DD-PBE0 gives the O-site F dopant in a-InGaZnO4 (3 K/ps quench) (first shell of the O site before the defect is introduced: Zn at 1.97 Å, In at 2.10, 2.27 and 2.45 Å) (remark: a learned potential made the glass; not checked against measurements; one site in one model) a reaction energy for filling the oxygen vacancy with ½F2 (charge state 0 → +1, Fermi level at the CBM, negative if favorable) of -4.34 eV and a reaction energy for filling the oxygen vacancy with ½F2 (charge state +2 → +1, Fermi level at the CBM, negative if favorable) of -5.05 eV. HSE06 (relaxed in HSE06) predicts that substitutional N at the O site in a-InGaZnO with In:Ga:Zn = 3:1:1 (O site whose first coordination shell was Zn at 1.96, 2.06 and 2.14 Å plus In at 2.08 Å) (remark: a learned potential made the glass; not checked against measurements, and a related check on crystals missed; one site in one model) has a reaction energy for filling the oxygen vacancy with ½N2 (charge state 0 → -1, Fermi level at the CBM, negative if favorable) of 1.25 eV and a reaction energy for filling the oxygen vacancy with ½N2 (charge state +2 → -1, Fermi level at the CBM, negative if favorable) of 1.27 eV. HSE06 (relaxed in HSE06) predicts that a substitutional fluorine impurity (F_O) in an amorphous oxide of In and Ga in the atomic ratio 3:1 (on a fourfold-coordinated O site with Ga (1.89, 1.98 Å) and In (2.15, 2.45 Å) neighbors in the defect-free host) (remark: a learned potential made the glass; not checked against measurements; one site in one model) has a reaction energy for filling the oxygen vacancy with ½F2 (charge state 0 → +1, Fermi level at the CBM, negative if favorable) of -4.96 eV and a reaction energy for filling the oxygen vacancy with ½F2 (charge state +2 → +1, Fermi level at the CBM, negative if favorable) of -3.37 eV. DFT-r2SCAN gives F on O's site in amorphous Ga-Zn oxide (Ga:Zn = 1:1) (at an O site originally bonded to Ga at 1.80 Å, Ga at 1.83 Å, Zn at 1.95 Å) (remark: a learned potential made the glass; not checked against measurements; one site in one model) a reaction energy for filling the oxygen vacancy with ½F2 (charge state 0 → +1, Fermi level at the CBM, negative if favorable) of -4.14 eV and a reaction energy for filling the oxygen vacancy with ½F2 (charge state +2 → +1, Fermi level at the CBM, negative if favorable) of -4.98 eV.